Calculated properties

We ran DFT-r2SCAN on Pd5Mg2As2 (P4/mmm, No. 123) and found that its formation energy per atom is -0.50 eV atom⁻¹.
When Au5Y4Ba (P4/mmm, No. 123) is calculated with DFT-r2SCAN, the formation energy per atom is -0.87 eV atom⁻¹.
When Sn8NiSr2 (P4/mmm, No. 123) is calculated with DFT-r2SCAN, the formation energy per atom is -0.25 eV atom⁻¹.
We ran r2SCAN+rVV10 on C6H16N2O6P2Pb (C2/c) and found that its formation energy per atom is -0.69 eV atom⁻¹.